Simulation summary

[r²SCAN] SrAu2Si2 (space group I4/mmm): r.m.s. amplitude of thermal vibration of Sr along the c-axis at T = 298 K = 0.086 Å, root mean square atomic displacement (Sr, ⊥ c, 298 K) = 0.086 Å, r.m.s. amplitude of thermal vibration of Au along the c-axis at T = 298 K = 0.103 Å, root mean square atomic displacement (Au, ⊥ c, 298 K) = 0.109 Å, r.m.s. amplitude of thermal vibration of Si along the c-axis at T = 298 K = 0.085 Å, root mean square atomic displacement (Si, ⊥ c, 298 K) = 0.091 Å
[r²SCAN+U] CrVMo2O6 (space group R3): r.m.s. amplitude of thermal vibration of Cr along the c-axis at T = 298 K = 0.058 Å, root mean square atomic displacement (Cr, ⊥ c, 298 K) = 0.057 Å, r.m.s. amplitude of thermal vibration of V along the c-axis at T = 298 K = 0.060 Å, root mean square atomic displacement (V, ⊥ c, 298 K) = 0.060 Å, r.m.s. amplitude of thermal vibration of Mo along the c-axis at T = 298 K = 0.056 Å, root mean square atomic displacement (Mo, ⊥ c, 298 K) = 0.056 Å
[r²SCAN] AlAsTe (space group Pca2_1): rms displacement of Al along the a axis at 298 K = 0.097 Å, root-mean-square displacement of aluminum atoms along b at 298 K = 0.101 Å, r.m.s. amplitude of thermal vibration of Al along the c-axis at T = 298 K = 0.095 Å, rms displacement of As along the a axis at 298 K = 0.081 Å, root-mean-square displacement of arsenic atoms along b at 298 K = 0.086 Å, r.m.s. amplitude of thermal vibration of As along the c-axis at T = 298 K = 0.080 Å
[r²SCAN] AgRhGeS4 (space group Imma): rms displacement of Ag along the a axis at 298 K = 0.104 Å, root-mean-square displacement of silver atoms along b at 298 K = 0.110 Å, r.m.s. amplitude of thermal vibration of Ag along the c-axis at T = 298 K = 0.108 Å, rms displacement of Rh along the a axis at 298 K = 0.066 Å, root-mean-square displacement of rhodium atoms along b at 298 K = 0.065 Å, r.m.s. amplitude of thermal vibration of Rh along the c-axis at T = 298 K = 0.064 Å
[r²SCAN] Y4Al2O9 (space group P21/c): rms displacement of O along the a axis at 298 K = 0.083 Å, root-mean-square displacement of oxygen atoms along b at 298 K = 0.081 Å, r.m.s. amplitude of thermal vibration of O along the c-axis at T = 298 K = 0.092 Å
[r²SCAN] Ca2TeO5 (space group C2/c): rms displacement of O along the a axis at 298 K = 0.090 Å, root-mean-square displacement of oxygen atoms along b at 298 K = 0.081 Å, r.m.s. amplitude of thermal vibration of O along the c-axis at T = 298 K = 0.085 Å
[r²SCAN] Cu2SnSeS2 (space group Cmc2_1): rms displacement of Se along the a axis at 298 K = 0.105 Å, root-mean-square displacement of selenium atoms along b at 298 K = 0.101 Å, r.m.s. amplitude of thermal vibration of Se along the c-axis at T = 298 K = 0.099 Å, rms displacement of S along the a axis at 298 K = 0.102 Å, root-mean-square displacement of sulfur atoms along b at 298 K = 0.105 Å, r.m.s. amplitude of thermal vibration of S along the c-axis at T = 298 K = 0.104 Å
[r²SCAN] Ba2HfTiN4 (space group P4mm): r.m.s. amplitude of thermal vibration of Ba along the c-axis at T = 298 K = 0.092 Å, root mean square atomic displacement (Ba, ⊥ c, 298 K) = 0.089 Å, r.m.s. amplitude of thermal vibration of Hf along the c-axis at T = 298 K = 0.062 Å, root mean square atomic displacement (Hf, ⊥ c, 298 K) = 0.059 Å, r.m.s. amplitude of thermal vibration of Ti along the c-axis at T = 298 K = 0.066 Å, root mean square atomic displacement (Ti, ⊥ c, 298 K) = 0.064 Å
[r²SCAN] BaPt2S4 (space group P21/m): rms displacement of S along the a axis at 298 K = 0.095 Å, root-mean-square displacement of sulfur atoms along b at 298 K = 0.097 Å, r.m.s. amplitude of thermal vibration of S along the c-axis at T = 298 K = 0.103 Å
[r²SCAN+U] Fe2GeO4 (space group I41/a): r.m.s. amplitude of thermal vibration of Fe along the c-axis at T = 298 K = 0.073 Å, root mean square atomic displacement (Fe, ⊥ c, 298 K) = 0.071 Å, r.m.s. amplitude of thermal vibration of Ge along the c-axis at T = 298 K = 0.061 Å, root mean square atomic displacement (Ge, ⊥ c, 298 K) = 0.060 Å, r.m.s. amplitude of thermal vibration of O along the c-axis at T = 298 K = 0.078 Å, root mean square atomic displacement (O, ⊥ c, 298 K) = 0.076 Å
[r²SCAN] La2SF4 (space group R-3m): r.m.s. amplitude of thermal vibration of La along the c-axis at T = 298 K = 0.080 Å, root mean square atomic displacement (La, ⊥ c, 298 K) = 0.074 Å, r.m.s. amplitude of thermal vibration of S along the c-axis at T = 298 K = 0.082 Å, root mean square atomic displacement (S, ⊥ c, 298 K) = 0.101 Å, r.m.s. amplitude of thermal vibration of F along the c-axis at T = 298 K = 0.125 Å, root mean square atomic displacement (F, ⊥ c, 298 K) = 0.099 Å
[r²SCAN] GaF3 (space group Cmcm): rms displacement of Ga along the a axis at 298 K = 0.072 Å, root-mean-square displacement of gallium atoms along b at 298 K = 0.073 Å, r.m.s. amplitude of thermal vibration of Ga along the c-axis at T = 298 K = 0.070 Å, rms displacement of F along the a axis at 298 K = 0.104 Å, root-mean-square displacement of fluorine atoms along b at 298 K = 0.103 Å, r.m.s. amplitude of thermal vibration of F along the c-axis at T = 298 K = 0.102 Å
[r²SCAN] Ba3Ru2O9 (space group R-3c): r.m.s. amplitude of thermal vibration of Ba along the c-axis at T = 298 K = 0.111 Å, root mean square atomic displacement (Ba, ⊥ c, 298 K) = 0.093 Å, r.m.s. amplitude of thermal vibration of Ru along the c-axis at T = 298 K = 0.083 Å, root mean square atomic displacement (Ru, ⊥ c, 298 K) = 0.076 Å, r.m.s. amplitude of thermal vibration of O along the c-axis at T = 298 K = 0.109 Å, root mean square atomic displacement (O, ⊥ c, 298 K) = 0.105 Å
[r²SCAN] Ba2TaO4 (space group I4/mmm): r.m.s. amplitude of thermal vibration of Ba along the c-axis at T = 298 K = 0.078 Å, root mean square atomic displacement (Ba, ⊥ c, 298 K) = 0.084 Å, r.m.s. amplitude of thermal vibration of Ta along the c-axis at T = 298 K = 0.062 Å, root mean square atomic displacement (Ta, ⊥ c, 298 K) = 0.054 Å, r.m.s. amplitude of thermal vibration of O along the c-axis at T = 298 K = 0.084 Å, root mean square atomic displacement (O, ⊥ c, 298 K) = 0.088 Å
[r²SCAN+rVV10] NaAlI4 (space group Pnma): rms displacement of Na along the a axis at 298 K = 0.199 Å, root-mean-square displacement of sodium atoms along b at 298 K = 0.297 Å, r.m.s. amplitude of thermal vibration of Na along the c-axis at T = 298 K = 0.215 Å, rms displacement of Al along the a axis at 298 K = 0.162 Å, root-mean-square displacement of aluminum atoms along b at 298 K = 0.172 Å, r.m.s. amplitude of thermal vibration of Al along the c-axis at T = 298 K = 0.169 Å
[r²SCAN+rVV10] MnTeSe4 (space group C2/m): rms displacement of Mn along the a axis at 298 K = 0.120 Å, root-mean-square displacement of manganese atoms along b at 298 K = 0.093 Å, r.m.s. amplitude of thermal vibration of Mn along the c-axis at T = 298 K = 0.094 Å, rms displacement of Te along the a axis at 298 K = 0.134 Å, root-mean-square displacement of tellurium atoms along b at 298 K = 0.088 Å, r.m.s. amplitude of thermal vibration of Te along the c-axis at T = 298 K = 0.099 Å
[r²SCAN+U] PbFeP2O7 (space group P21/c): rms displacement of P along the a axis at 298 K = 0.078 Å, root-mean-square displacement of phosphorus atoms along b at 298 K = 0.075 Å, r.m.s. amplitude of thermal vibration of P along the c-axis at T = 298 K = 0.080 Å, rms displacement of O along the a axis at 298 K = 0.105 Å, root-mean-square displacement of oxygen atoms along b at 298 K = 0.101 Å, r.m.s. amplitude of thermal vibration of O along the c-axis at T = 298 K = 0.109 Å
[r²SCAN] La15GdO24 (space group C2): rms displacement of O along the a axis at 298 K = 0.088 Å, root-mean-square displacement of oxygen atoms along b at 298 K = 0.088 Å, r.m.s. amplitude of thermal vibration of O along the c-axis at T = 298 K = 0.088 Å
[r²SCAN+U] MgV2O4 (space group Cm): rms displacement of O along the a axis at 298 K = 0.074 Å, root-mean-square displacement of oxygen atoms along b at 298 K = 0.073 Å, r.m.s. amplitude of thermal vibration of O along the c-axis at T = 298 K = 0.071 Å
[r²SCAN+U] BaLaBiNiO6 (space group P1): rms displacement of O along the a axis at 298 K = 0.095 Å, root-mean-square displacement of oxygen atoms along b at 298 K = 0.096 Å, r.m.s. amplitude of thermal vibration of O along the c-axis at T = 298 K = 0.094 Å
[r²SCAN+rVV10] 2H-MoS2: r.m.s. amplitude of thermal vibration of Mo along the c-axis at T = 298 K = 0.082 Å, root mean square atomic displacement (Mo, ⊥ c, 298 K) = 0.058 Å, r.m.s. amplitude of thermal vibration of S along the c-axis at T = 298 K = 0.086 Å, root mean square atomic displacement (S, ⊥ c, 298 K) = 0.073 Å
[r²SCAN] willemite-type Zn2GeO4: r.m.s. amplitude of thermal vibration of Zn along the c-axis at T = 298 K = 0.084 Å, root mean square atomic displacement (Zn, ⊥ c, 298 K) = 0.096 Å, r.m.s. amplitude of thermal vibration of Ge along the c-axis at T = 298 K = 0.072 Å, root mean square atomic displacement (Ge, ⊥ c, 298 K) = 0.082 Å, r.m.s. amplitude of thermal vibration of O along the c-axis at T = 298 K = 0.095 Å, root mean square atomic displacement (O, ⊥ c, 298 K) = 0.109 Å
[r²SCAN] MgSn2O3 (space group Pnma): rms displacement of O along the a axis at 298 K = 0.098 Å, root-mean-square displacement of oxygen atoms along b at 298 K = 0.087 Å, r.m.s. amplitude of thermal vibration of O along the c-axis at T = 298 K = 0.095 Å
[r²SCAN+rVV10] HgBi2 (space group P-3m1): r.m.s. amplitude of thermal vibration of Hg along the c-axis at T = 298 K = 0.145 Å, root mean square atomic displacement (Hg, ⊥ c, 298 K) = 0.164 Å, r.m.s. amplitude of thermal vibration of Bi along the c-axis at T = 298 K = 0.143 Å, root mean square atomic displacement (Bi, ⊥ c, 298 K) = 0.135 Å